crystal, space group, case, functional, E_vac − E_CBM [eV]
AgIBr2(1 0 0), No. 12, d_slab = 7.4 Å, r2SCAN+D4, 4.9
Bi2Se2Te(1 0 0), No. 71, d_slab = 10.6 Å, LDA, 4.8